Calculated properties

crystal; symmetry; theory; result
C16H22La2O14P4; P-1; r²SCAN+rVV10; "first-neighbor distance r(H–O) 0.97 angstrom; first-neighbor distance r(H–C) 1.08 angstrom; shortest C–C distance 1.39 angstrom; first-neighbor distance r(P–O) 1.51 angstrom; first-neighbor distance r(La–O) 2.35 angstrom"
Ca3Pt3Cu; Cmcm; r2SCAN; "average atomic basin volume of calcium from Bader analysis 14.0 Å^3; average atomic basin volume of platinum from Bader analysis 29.8 Å^3; average atomic basin volume of copper from Bader analysis 17.8 Å^3"